Computed values

## dehydroxylated pyrophyllite (Al2Si4O11), isolated sheet, 1-layer
r2SCAN+D3(BJ) results
CBM depth below vacuum: 2.10 eV

## In4PAs2Sb in I-42m, Sn substituting for In, 1 in 16
r2SCAN+rVV10 results
theoretical energy of the lowest unoccupied state relative to the highest occupied state: 0.000 eV

## monoclinic Cd3Pb4Te2SSe4 in Cm, monoclinic
DFT (r2SCAN) results
ΔE_f: -0.58 eV per atom

## tetragonal CoRuCaAs2 in I-4m2, tetragonal, (1 0 0) slab, 5.9 Å thick film
DFT (r2SCAN) results
remark: doubtful: the cell's symmetry or starting geometry may have kept it from a lower structure
work function: 3.97 eV